Calculated properties

crystal, space group, case, theory, remark, substitutional energy [eV]
In11Ti5, "P4mm, #99", "substitutional Sn impurity at the In site (site 1 of 7), 1 out of 22", GGA-PBEsol, -, 0.1
CaF6Pb, "Fm-3m, #225", "substitutional In impurity at the Pb site, 1 out of 4", PBEsol+D3, doubtful: it includes the strain energy of another functional's geometry, 0.9
AgBi2FS3, "P21/m, #11", "substitutional As impurity at the S site (6-fold site), 1 out of 12", LDA, -, 1.3
N2TeZr2, "P-3m1, #164", "substitutional Nb impurity at the Zr site, 1 out of 12", HSE, doubtful: it includes the strain energy of another functional's geometry, 2.2